First-principles data

Calculations on ordered PbS0.5Se0.5 [Fd-3m] with MS2 yield a mean electron effective mass of 0.13 electron masses.
With r²SCAN+D3(BJ), we obtain for ordered SnS1.5Se0.5 [Cm] (pressure: 3 GPa) (remark: doubtful) a mean electron effective mass of 0.31 electron masses.
With r2SCAN, we obtain for ordered Ti0.5Zr0.5O2 [Pc] (remark: doubtful) a mean electron effective mass of 1.91 electron masses.
With PBE+U, we obtain for Pb2HfTiO6 [Pmm2] (+1.6% biaxial strain in the (001) plane, other dimensions held) a mean electron effective mass of 0.33 electron masses.